Simulation summary

At the r²SCAN+rVV10 level, the band of the twist of SiH2 bonded to C and Si (mixed with the bend of SiH bonded to two Ge and Si; rock of CH3 bonded to Si; one mode per cell) at the reacting site after the step SiH3CH3(g) → SiH2CH3* + H* (at the two atoms of one dimer (bare Si and bare Si)) on clean Si0.25Ge0.75(001)(2×1) (slab model with a cell area of 2.5 nm²) (remark: the product may have lower forms) shows a share of the assigned vibration in the band of 47 %. According to HSE06, Zn(Y)-V(Y) in cubic Y2O3 (in the lowest-lying minimum on its diffusion path) (remark: the pair may not be bound; a rival form or path lies close; not checked against measurements) has an algebraically smallest eigenvalue of Pij, the elastic dipole tensor, in the -4 charge state with EF at the valence-band edge (positive if the crystal expands) of 8.0 eV, an intermediate principal double-force moment of the defect (elastic dipole, positive = expansive), charge -4, Fermi level at the top of the valence band of 12.0 eV and a largest principal value of the elastic dipole tensor in charge state -4 with the Fermi level at the VBM (positive for lattice expansion) of 19.5 eV.